We ran DD-PBE0 on substitutional Cl at the O site in amorphous InGaZnO₄ (at an O site originally bonded to Ga at 1.93 Å, Zn at 1.95 Å, Ga at 1.97 Å) (remark: a learned potential made the glass; not checked against measurements; one site in one model) and found that its energy of the oxygen vacancy filling reaction with half a molecule of Cl₂ (defect charge 0 unfilled and +1 filled, Fermi level at the conduction band minimum, negative if favoured) is -2.23 eV and its energy of the oxygen vacancy filling reaction with half a molecule of Cl₂ (defect charge +2 unfilled and +1 filled, Fermi level at the conduction band minimum, negative if favoured) is -1.87 eV.